Calculations on TaRhNi4 [F-43m] with r2SCAN yield a polycrystalline Poisson's ratio ν (Hill average) of 0.294, a vL (polycrystal) of 5.935 km/s, a transverse elastic wave velocity in the polycrystal of 3.204 km/s and a Debye temperature derived from elastic moduli of 466.2 K.